Computed values

Ba3Sc2S6 (barium scandium sulfide) (space group I4/mmm) by DFT-PBE => formation energy per atom -2.10 eV per atom
intermetallic Ag5CuSn6 (space group P-3m1) by PBE+D3(BJ) (remark: doubtful: it includes the strain energy of another functional's geometry) => formation energy per atom 0.02 eV per atom
Hf4Sn3Ge (hafnium tin germanide) (space group P-43m) by MACE-MPA-0 (machine-learned potential) => formation energy per atom 0.63 eV per atom
CdCrSSe (space group R3m) by SevenNet-0 (machine-learned potential) (remark: doubtful: it relaxed to a cell whose proportions differ from the given one's by over 8%) => formation energy per atom -0.44 eV per atom
double perovskite Bi2CrFeO6 by DFT-PBEsol (remark: not the ground state) => formation energy per atom -1.44 eV per atom
CSi3 (space group Fmm2) by optB88-vdW => formation energy per atom 0.25 eV per atom
Cd2V2O7 (cadmium vanadium oxide) (space group Fd-3m) by DFT-PBE (remark: doubtful: it includes the strain energy of another functional's geometry) => formation energy per atom -1.77 eV per atom
GeBiGa3Te7 (space group P3m1) by r2SCAN+rVV10 (remark: doubtful: it includes the strain energy of another functional's geometry) => formation energy per atom -0.16 eV per atom
Cd4Zn4STe7 (space group Cm) by MACE-MPA-0+D3(BJ) (machine-learned potential) => formation energy per atom -0.38 eV per atom
KScTi2O6 (potassium scandium titanium oxide) (space group Amm2) by DFT-r2SCAN => formation energy per atom -3.17 eV per atom
AsBGaSb (space group Pmm2) by PBEsol+D3(BJ) (remark: doubtful: it includes the strain energy of another functional's geometry) => formation energy per atom 0.22 eV per atom
Sn2Pt3Se10 (tin platinum selenide) (space group P-3m1) by PBE+D3(BJ) => formation energy per atom -0.37 eV per atom
LuAlZr2O7 (lutetium aluminum zirconium oxide) (space group Imma) by DFT-PBE (remark: doubtful: it includes the strain energy of another functional's geometry) => formation energy per atom -2.96 eV per atom
SbNbBi2F2 (space group P-6m2) by PET-MAD-S 1.6 (machine-learned potential) (remark: doubtful: it includes the strain energy of another functional's geometry) => formation energy per atom -0.72 eV per atom
AsIW (space group P-6m2) by PBE+D3(BJ) => formation energy per atom 0.31 eV per atom
wurtzite SZn, started as wurtzite by WC => formation energy per atom -0.76 eV per atom [experiment: SZn (phase not stated): formation enthalpy -205.6 kJ/mol (298 K)]
SrAl2Si2 (strontium aluminum silicide) (space group P-3m1) by DFT-PBE => formation energy per atom -0.30 eV per atom
PbZnS2 (space group P3m1) by DFT (LDA) => formation energy per atom -0.53 eV per atom
I6LiRb2Sb (space group Fm-3m) by DFT-r2SCAN => formation energy per atom -1.24 eV per atom
Cu2In5 (space group I4/mmm) by DFT-PBEsol (remark: doubtful: it includes the strain energy of another functional's geometry) => formation energy per atom 0.10 eV per atom
intermetallic NiCu (space group Fdd2) by DFT-PBEsol => formation energy per atom 0.04 eV per atom
AlAs2Bi2Ga3 (space group Cm) by PET-OMat-S (machine-learned potential) => formation energy per atom -0.12 eV per atom
TaVSe5 (tantalum vanadium selenide) (space group Cmmm) by DFT (LDA) (remark: doubtful: it includes the strain energy of another functional's geometry) => formation energy per atom -0.10 eV per atom
InAlO3 (space group Cm) by MACE-MPA-0 (machine-learned potential) => formation energy per atom -2.29 eV per atom